DFT results

Calculations on GdFeNi4 in Cmmm with r2SCAN yield a ρ of 9.02 g/cm^3, a formation energy with respect to competing phases of -17 meV atom⁻¹, an E_coh of 4.82 eV per atom and a density of states at the Fermi energy of 0.49 per eV per atom. With r2SCAN, we obtain for Ca7Bi3N2 in Cmmm a ρ of 5.17 g/cm^3, a formation energy with respect to competing phases of 66 meV atom⁻¹, an E_coh of 3.69 eV per atom and a density of states at the Fermi energy of 0.35 per eV per atom. Calculations on Sr2SnO4 in P42/ncm with r2SCAN+rVV10 yield a ρ of 5.77 g/cm^3, a formation energy with respect to competing phases of -9 meV atom⁻¹ and an E_coh of 5.40 eV per atom. Calculations on SrAl2Sb2O7 in R-3 with r2SCAN+rVV10 yield a ρ of 4.35 g/cm^3, a formation energy with respect to competing phases of 39 meV atom⁻¹ and an E_coh of 5.48 eV per atom. With r2SCAN, we obtain for HoFe4P2 in P42/mnm a ρ of 7.78 g/cm^3, a formation energy with respect to competing phases of 29 meV atom⁻¹ and a density of states at the Fermi energy of 0.51 per eV per atom. With r2SCAN, we obtain for Ni2SiP in Pbca a ρ of 5.96 g/cm^3, a formation energy with respect to competing phases of 23 meV atom⁻¹, an E_coh of 4.80 eV per atom and a density of states at the Fermi energy of 0.35 per eV per atom. Calculations on L12 Pt3Zn in Pm-3m with r2SCAN yield a ρ of 18.28 g/cm^3, a formation energy with respect to competing phases of -5 meV atom⁻¹, an E_coh of 4.97 eV per atom and a density of states at the Fermi energy of 0.91 per eV per atom. Calculations on orthorhombic GeS in Pnma with r2SCAN+rVV10 yield a ρ of 4.12 g/cm^3, a formation energy with respect to competing phases of 20 meV atom⁻¹ and an E_coh of 3.85 eV per atom. As measured, it has a density of 4.24 g/cm³ (orthorhombic) and a cohesive energy of 715 kJ/mol, or 3.71 eV per atom (heats of formation).